Calculated properties

According to GGA-PBE, NbRuBa₂O₆ in P4/mmm has a unit cell dimension a of 4.099 Å, a lattice parameter c of 8.095 Å, a crystallographic density D_x of 6.895 g/cc and a mean nearest-neighbor separation of 2.173 Å.

At the GGA-PBE level, SnLi₃C₂ in Imm2 shows a unit cell dimension a of 4.204 Å, a lattice parameter b of 5.717 Å, a lattice parameter c of 17.37 Å, a crystallographic density D_x of 2.602 g/cc, a mean nearest-neighbor separation of 1.939 Å and a minimum first-shell distance around Li of 2.088 Å.